{"formula": "parawollastonite (calcium metasilicate)", "sg": "P2₁/c", "case": "oxygen interstitial", "xc": "r2SCAN with HSE06 band edges", "unpaired electrons (charge +2)": 0.00, "unpaired electrons (charge +1)": 1, "unpaired electrons (charge 0)": 0.00, "unpaired electrons (charge -1)": 1, "unpaired electrons (charge -2)": 0.00}
{"formula": "AlCu₂GaTe₄", "sg": "I4̄", "case": "cobalt at the copper position, 2c (0, 0.5, 0.25)", "xc": "r2SCAN+rVV10 with HSE06 band edges", "unpaired electrons (charge +1)": 3, "unpaired electrons (charge 0)": 2}
{"formula": "orthorhombic calcium bismuth tantalate", "case": "vacant tantalum site", "xc": "r2SCAN with HSE06 band edges", "unpaired electrons (charge -5)": 0.00}
{"formula": "Mg₆O₈Ti", "sg": "Fm3̄m", "case": "vacant oxygen site, Wyck. 24e, frac. coords [0.23, 0, 0]", "xc": "r2SCAN with HSE06 band edges", "remark": "further charges may be stable", "unpaired electrons (charge +2)": 0.00, "unpaired electrons (charge +1)": 1, "unpaired electrons (charge 0)": 0.00}
{"formula": "Ba₂GeO₄ (barium orthogermanate)", "sg": "P2₁/c", "case": "potassium at the barium position, Wyck. 4e, frac. coords [0.32, 0.66, 0.58]", "xc": "r2SCAN with HSE06 band edges", "unpaired electrons (charge +1)": 0.00, "unpaired electrons (charge 0)": 1, "unpaired electrons (charge -1)": 0.00}
{"formula": "Ca2GeSiN4", "sg": "I-4", "case": "Al on Si's site", "xc": "r2SCAN with HSE06 band edges", "unpaired electrons (charge +2)": 1, "unpaired electrons (charge +1)": 0.00, "unpaired electrons (charge 0)": 1, "unpaired electrons (charge -1)": 0.00}
{"formula": "olivine-type Mg₂S₄Sn", "case": "aluminum at the magnesium position, 4a position with (x, y, z) = (0, 0, 0)", "xc": "r2SCAN with HSE06 band edges", "unpaired electrons (charge +1)": 0.00, "unpaired electrons (charge 0)": 1, "unpaired electrons (charge -1)": 0.00}
{"formula": "calcite-type indium borate", "case": "vacant indium site", "xc": "r2SCAN with HSE06 band edges", "remark": "further charges may be stable", "unpaired electrons (charge +1)": 0.00, "unpaired electrons (charge -2)": 1, "unpaired electrons (charge -3)": 0.00}
{"formula": "Ba₂O₆SrTe", "sg": "R3̄", "case": "potassium at the barium position", "xc": "r2SCAN with HSE06 band edges", "remark": "further charges may be stable", "unpaired electrons (charge 0)": 1, "unpaired electrons (charge -1)": 0.00}
{"formula": "RbTiO(PO₄) (rubidium titanyl phosphate)", "sg": "Pna2₁", "case": "oxygen interstitial", "xc": "r2SCAN with HSE06 band edges", "unpaired electrons (charge +3)": 1, "unpaired electrons (charge +2)": 2, "unpaired electrons (charge +1)": 1, "unpaired electrons (charge 0)": 0.00, "unpaired electrons (charge -2)": 0.00}
{"formula": "1T-ZrS2", "sg": "P-3m1", "case": "Ni on Zr's site", "xc": "r2SCAN+rVV10 with HSE06 band edges", "remark": "further charges may be stable", "unpaired electrons (charge 0)": 0.00, "unpaired electrons (charge -1)": 1, "unpaired electrons (charge -2)": 2}
{"formula": "K₄(H₂P₂O₇)₂·H₂O", "sg": "C2/c", "case": "potassium interstitial", "xc": "r2SCAN with HSE06 band edges", "remark": "further charges may be stable", "unpaired electrons (charge +1)": 0.00, "unpaired electrons (charge 0)": 1}